Calculated properties

Compound	Symmetry	Case	Functional	P-wave modulus (AMSET input) [GPa]
Ba2Te4Th	Pbam	temperature: 900, bands: hse06, carriers: electrons, doping: 19	strained cells' stresses (r2SCAN+rVV10)	55
BiSbSe4	Cm	temperature: 600, bands: hse06, carriers: electrons, doping: 19	strained cells' stresses (r2SCAN+rVV10)	49
HLaTe	P-6m2	temperature: 900, bands: hse06, carriers: electrons, doping: 19	strained cells' stresses (r2SCAN)	123
Ge2Te3	P-31m	temperature: 600, bands: hse06, carriers: electrons, doping: 19	strained cells' stresses (r2SCAN+rVV10)	30
As2PtSr4	I-42d	temperature: 900, bands: hse06, carriers: electrons, doping: 19	strained cells' stresses (r2SCAN+rVV10)	76
AsCdSb3Zn	P4_1	-	strained cells' stresses (r2SCAN)	72
KNaAl2Sb8	Pm	-	strained cells' stresses (r2SCAN+rVV10)	48
PbPtSe3	Pnma	temperature: 600, bands: hse06, carriers: electrons, doping: 19	strained cells' stresses (r2SCAN+rVV10)	76
copper antimony ditelluride	C2/m	-	strained cells' stresses (r2SCAN+rVV10)	61
molybdenum ditelluride	R-3m	temperature: 600, carriers: electrons, doping: 19	strained cells' stresses (r2SCAN+rVV10)	68
InLiPdZr	F-43m	temperature: 600, bands: hse06, carriers: holes, doping: 19	strained cells' stresses (r2SCAN)	197
AsAu2SbTe2	Cc	temperature: 600, bands: hse06, carriers: electrons, doping: 19	strained cells' stresses (r2SCAN+rVV10)	71